crystal & functional & remark & log10 of the upper-bound first-order rate constant (s⁻¹) in the high-pressure limit at 200 °C & log10 of the upper-bound first-order rate constant (s⁻¹) in the high-pressure limit at 300 °C & log10 of the upper-bound first-order rate constant (s⁻¹) in the high-pressure limit at 400 °C \\
\hline
gas-phase reaction InMe2(SiH3) → InMe(SiH3) + Me & a collision-limit estimate on r²SCAN-D4//PBE0-D3(BJ) & not checked against measurements & -8.0 & -3.5 & -0.3 \\